| formula | symmetry | functional | theoretical V(dE_g/dV) [eV] | pressure coefficient of the energy gap (dE_g/dp) [meV per GPa] | theoretical volume deformation potential of the minimum direct band gap [eV] | magnetic moment enhancement for a volume increase of 1% [%] |
|---|---|---|---|---|---|---|
| KNiO2 | C2/m | r2SCAN | 0.18 | -6.3 | 0.14 | 0.05 |
| YNiO2 | C2/m | r2SCAN+U | -0.41 | 3.4 | -0.22 | 0.14 |